Simulation summary

Within PBEsol+D3(BJ)+U, the HgZnSSe(112̄0) surface [R3m] (t_film = 6.2 Å) (remark: doubtful: it includes the strain energy of another functional's geometry) is found to have a surface energy γ of 0.6 J m-2. Within vdW-DF, the (001) surface of C49 HfSi2 [Cmcm] (7.3 Å film) (remark: doubtful: it includes the strain energy of another functional's geometry) is found to have a surface energy γ of 1.3 J m-2. the InN(110) surface [F4̄3m] (t_film = 10.6 Å) was studied in DFT (LDA) (remark: doubtful: it includes the strain energy of another functional's geometry), where its surface energy γ equals 1.6 J m-2. Within DFT-PBEsol, the BiSb₃(112̄0) surface [R3m] (t_film = 8.7 Å) is found to have a surface energy γ of 0.4 J m-2.